DFT results

At the BEEF-vdW level, Al2In2N3Sb (Cm) shows a formation energy of -0.12 eV per atom.
According to PET-OMat-S (machine-learned potential), Zr3Zn (Pm-3m) has a formation energy of -0.13 eV per atom.
At the r2SCAN meta-GGA level, As2BeCs2K2 (R-3m) shows a formation energy of -0.56 eV per atom.
According to DFT-LDA, Se5TeZr3 (P3m1) (remark: doubtful: it includes the strain energy of another functional's geometry) has a formation energy of -1.26 eV per atom.
At the SOGGA level, Sc4In2C (I4/mmm) shows a formation energy of -0.46 eV per atom.
At the AM05 level, Rb2NaLiZn2O4 (Cm) shows a formation energy of -1.43 eV per atom.
According to r2SCAN meta-GGA, Ag3Ti5 (P-4m2) has a formation energy of 0.08 eV per atom.
At the SevenNet-0 (machine-learned potential) level, Br2Cs2FHRb2 (P2/m) shows a formation energy of -1.60 eV per atom.
According to rSCAN, C3Mo4NTi4 (I4mm) (remark: doubtful: it includes the strain energy of another functional's geometry) has a formation energy of -0.80 eV per atom.
At the DFT-LDA level, AuMoPtTa (Pmmm) shows a formation energy of -0.23 eV per atom.
At the optB86b-vdW level, AlGaHgS2SeTe (P1) (remark: doubtful: it includes the strain energy of another functional's geometry) shows a formation energy of -0.61 eV per atom.
According to revTPSS, Si2TiV2Zr (P4mm) has a formation energy of -0.78 eV per atom.
At the HSE06 hybrid DFT level, BaLaNaS3 (Cmcm) shows a formation energy of -2.01 eV per atom.
At the HSE06 hybrid DFT level, Mg2PtZn (Fm-3m) (remark: doubtful: it includes the strain energy of another functional's geometry) shows a formation energy of -0.57 eV per atom.
According to rev-vdW-DF2, Ni4W (I4/m) (remark: doubtful: it includes the strain energy of another functional's geometry) has a formation energy of -0.12 eV per atom.
At the GAM level, InPt2Ti (Fm-3m) shows a formation energy of -0.59 eV per atom.